First-principles data

At the DFT-HSE06 level, a complex of F on the O site and La on the Hf site (F$_{\mathrm{O}}$–La$_{\mathrm{Hf}}$) in polar orthorhombic HfO$_{2}$ in Pca2$_{1}$, orthorhombic (charge -1, spin 1/2, on the O site with 3 Hf at a mean 2.10 Å, about C1 symmetry, nucleus: Hf with 7 O at 2.03 to 2.26 Å, 5.74 Å from the atom with the most spin) (remark: hardly checked against measurements for such a metal; this charge is never the stable one; the electron may be partly the host's own; the orbital term is left out, and may be large; the isotropic part lacks core polarization) shows an isotropic hyperfine coupling constant of ¹⁷⁷Hf of 15.3 MHz and a dipolar ¹⁷⁷Hf hyperfine coupling constant T (A∥ = a$_{iso}$ + 2T) of 0.41 MHz.